DFT results

ordered Hf0.5Zr0.5O2 (space group Pc), Al substituting for Hf paired with H at an interstitial site, polar orthorhombic phase, Hf and Zr in alternate (001) planes, charge -1, spin 1/2, about C1 symmetry, nucleus: Zr with 7 O at 2.07 to 2.25 Å, 3.54 Å from the atom with the most spin by PBEsol on HSE06 geometries (remark: hardly checked against measurements for such a metal; this charge is never the stable one; much of the isotropic part may be the PAW potential's error; the isotropic part is numerically unsure by about 3 MHz; the orbital term is left out, and may be large; the isotropic part lacks core polarization) -> a_iso(⁹¹Zr) -12.0 MHz
monoclinic zirconium dioxide (space group P21/c), C substituting for O paired with Cl substituting for O, charge 0, spin 1/2, on the O site with 4 Zr at a mean 2.21 Å and the O site with 3 Zr at a mean 2.09 Å, about C1 symmetry, nucleus: Zr with 6 O at 2.07 to 2.36 Å and 1 C at 2.21 Å, 2.21 Å from the atom with the most spin by r2SCAN on HSE06 geometries (remark: this charge is never the stable one; the isotropic part is numerically unsure by about 3 MHz; the isotropic part lacks core polarization; in a test radical the isotropic part was over 25% off the all-electron value) -> a_iso(⁹¹Zr) -105 MHz